Computed values

Compound; System; Theory; Remark; Result
surface reaction Al(N(CH3)2)3Cl(ads) → Al(N(CH3)2)2Cl(ads) + N(CH3)2(ads) on Al3Sc(111) with mixed Al/Sc termination; -; rev-vdW-DF2; this method puts whole depositions too far uphill; energy change of the surface reaction, each species adsorbed on its own -0.04 eV
reaction Ta(N(CH3)2)3(NH2)* + H* → Ta(N(CH3)2)2(NH2)* + HN(CH3)2* on N-terminated ε-TaN(10-11); -; r2SCAN+rVV10//rev-vdW-DF2; this method puts whole depositions too far uphill; energy change of the surface reaction, each species adsorbed on its own 0.49 eV
MoO(NH)(OH)Cl2* → Mo(NH)(OH)Cl2* + O* on the Mo/N-terminated β-Mo2N(001) surface; -; r2SCAN+rVV10//rev-vdW-DF2; "this method puts whole depositions too far uphill; the program warned about an electronic state"; energy change of the surface reaction, each species adsorbed on its own -0.08 eV
reaction AlH2(acac)* → AlH(acac)* + H* on Cu(111); acac: acetylacetonate; r2SCAN+rVV10//rev-vdW-DF2; this method puts whole depositions too far uphill; energy change of the surface reaction, each species adsorbed on its own -0.28 eV
reaction CH2C* → CH2* + C* on Si-terminated hexagonal MoSi2(10-11); -; r2SCAN+rVV10//rev-vdW-DF2; not checked against measurements; energy change of the surface reaction, each species adsorbed on its own -0.14 eV
amorphous H12Si108 (a-Si:H, 10 at.% H); reaction Si-H + H2 → Si-H + H2 of one molecule with one Si-H bond, attack on Si at one representative 1.5 Å bond, its nearest-neighbour distances being 1.50 Å to H and 2.38, 2.39 and 2.41 Å to Si, with the outgoing H attached to 1 Si; r2SCAN on r2SCAN+rVV10 geometries; "the same calculation in r2SCAN+rVV10 missed its lab check on reaction energies; a learned potential made the glass; some cells of the glass have a lower form; an exchange, so it measures only a rearrangement of the glass"; energy of reaction (referenced to the free gas and pristine glass, with the byproduct desorbed to the gas phase, negative when favorable) 0.00 eV
a-SiCN:H (21 at.% H, Si46N32C26H28); reaction Si-H + HF → Si-F + H2 of one molecule with one Si-H bond, at one 1.49 Å bond picked as typical, with the attacked Si bonded to H at 1.49, N at 1.80, C at 1.88 and C at 1.96 Å, and the leaving H to 1 Si; r2SCAN on r2SCAN+rVV10 geometries; "the same calculation in r2SCAN+rVV10 missed its lab check on reaction energies; the glass is a bond-switching model; this glass's gap and easiest reactions may be those of defects"; energy of reaction (referenced to the free gas and pristine glass, with the byproduct desorbed to the gas phase, negative when favorable) -1.49 eV
the reaction AlHCl2* → AlCl2* + H* on Al-terminated θ-CuAl2(001); -; RPBE//rev-vdW-DF2; this method puts whole depositions too far uphill; energy change of the surface reaction, each species adsorbed on its own 0.12 eV
H/Si(110) (1 H on each first-layer Si); reaction Si-H* + SiHCl3 → Si-Cl* + SiH2Cl2, in-plane cell area 1.25 nm²; optB88-vdW//r2SCAN+rVV10; not checked against measurements; "ΔE_rxn (separated reactants → adsorbed products) -0.43 eV; ΔEr for non-interacting reactants going to non-interacting products -0.04 eV; byproduct desorption energy, E_des 0.39 eV"
elementary step Ti(NH2)Br4* → Ti(NH)Br4* + H* at the N/Ti-terminated (100) surface of TiN; -; RPBE//rev-vdW-DF2; this method puts whole depositions too far uphill; energy change of the surface reaction, each species adsorbed on its own 0.74 eV
TiO2 glass; reaction Ti-O + HF → Ti-F + H-O of one molecule with one Ti-O bond, for one 1.88 Å Ti–O bond chosen for its low-energy transition state, attacked Ti coordinated by 6 O, leaving O by 3 Ti, Ti–O–Ti angles 94° and 131° to that bond; r2SCAN+rVV10; "this method missed its lab check on reaction energies; a learned potential made the glass; other bonds change too; the search is unsure in glasses with a metal; the attacked bond doesn't fully break"; product-state energy with the free molecule plus empty glass as the zero of energy (negative = more stable) -0.50 eV
the reaction SiHF* → SiH* + F* on Si-terminated IrSi(011) (axes b < a < c); -; RPBE//rev-vdW-DF2; not checked against measurements; energy change of the surface reaction, each species adsorbed on its own -0.12 eV